{"formula": "CuPt3Co2", "sg": "P4/mmm, no. 123", "case": "(110) surface, 7.6 Å film", "xc": "SevenNet-l3i5 (machine-learned potential)", "surface energy [J/m2]": 2.00}
{"formula": "CoAuIn2Sb2", "sg": "R-3m, no. 166", "xc": "PET-OMat-S (machine-learned potential)", "remark": "without LO-TO splitting", "highest zone-center phonon frequency [cm-1]": 203}
{"formula": "K2CdSn", "sg": "Cmcm", "case": "neutral Sn interstitial, 32-atom cell", "xc": "GGA-PBEsol", "remark": "doubtful", "net spin moment of the cell [μB]": 0.185, "largest spin moment on one atom [μB]": 0.029}
{"formula": "beta-Al2TiO5", "sg": "Cmcm", "case": "Ir substituting for Al, 1 in 12", "xc": "GGA-PBEsol", "substitution energy [eV]": 7.41}
{"formula": "Ca2ZnN2", "sg": "I4/mmm", "case": "(100) surface, 3.6 Å film", "xc": "HSE06@PBE", "ionization energy [eV]": 2.69}
{"formula": "Ga3Zr5", "sg": "I4/mcm, no. 140", "case": "(101) surface, 9.5 Å film", "xc": "HSE", "work function [eV]": 3.66}
{"formula": "Na2Ta2SeS3", "sg": "P3m1", "xc": "GGA-PBEsol", "remark": "without LO-TO splitting", "highest zone-center phonon frequency [cm-1]": 384}
{"formula": "SnAg5", "sg": "C2/m, no. 12", "xc": "GGA-PBEsol", "density of states within about 0.2 eV of the Fermi level [states/eV per atom]": 0.247}
{"formula": "Zn2HgS2Se", "sg": "R3m, no. 160", "case": "(11-20) surface, 7.9 Å film", "xc": "HISS", "electron affinity [eV]": 3.81}
{"formula": "ReSc6O12", "sg": "R-3, no. 148", "case": "(11-20) surface, 9.2 Å film", "xc": "HSE", "largest spin moment on one atom [μB]": 0.468}
{"formula": "Sc6MnAs2", "sg": "P-62m", "xc": "HISS", "density of states within about 0.2 eV of the Fermi level [states/eV per atom]": 0.411}
{"formula": "Ag6Au2Mn", "sg": "C2/m, no. 12", "case": "(001) surface, 12.1 Å film", "xc": "r²SCAN", "mean distance to the nearest neighbour [Å]": 2.823, "distance between the film's outermost nuclei [Å]": 10.17, "shortest distance between two atoms [Å]": 2.768}
{"formula": "Ti2NbZn", "sg": "I4/mmm", "xc": "HISS", "density of states within about 0.4 eV of the Fermi level [states/eV per atom]": 0.650}
{"formula": "Al7Cu3Ni4", "sg": "Amm2, no. 38", "case": "germanium substitutional on aluminum (site 2 of 7), 14.3% Ge", "xc": "vdW-DF-cx", "density of states within about 0.4 eV of the Fermi level [states/eV per atom]": 0.297}
{"formula": "Sr3Fe3Si2NbO14", "sg": "P321, no. 150", "case": "antimony substitutional on silicon, 1 in 6", "xc": "LDA", "remark": "not the ground state; doubtful: it includes the strain energy of another functional's geometry", "substitution energy [eV]": 6.46}
{"formula": "MoW3Ta3", "sg": "R3m, no. 160", "xc": "GGA-PBEsol", "density of states within about 0.4 eV of the Fermi level [states/eV per atom]": 0.580}